Simulation summary

[DFT (PBEsol)] Al4PAs3 (Pmm2), +1% biaxial strain in the (001) plane: lowest optical phonon frequency at Γ (imaginary shown as negative) = 86.37 cm^-1